First-principles data

α-iron(II) molybdate, neutral missing O atom (v_O) (site 4 of 5), 24-site supercell | r2SCAN (remark: doubtful) | average outward displacement of the defect's nearest neighbors 0.273 Å | maximum host-atom displacement 0.364 Å
Ag2GeSTe2 (space group Cmc2_1, no. 36) | r2SCAN | E_f -0.1 eV per atom
ordered GeSe0.5Te0.5, ultrathin sheet | HSE06 (remark: doubtful: it relaxed to a cell whose proportions differ from the given one's by over 8%) | calculated largest energy gap near the Fermi level 1.337 eV | calculated energy separation between the highest filled and lowest empty states 1.337 eV
GeGaSbSe (space group P3m1, no. 156), ultrathin sheet, 2-layer stack | PET-OMAD-S+D3(BJ) (machine-learned potential) | cleavage energy Ecl 0.6 J/m2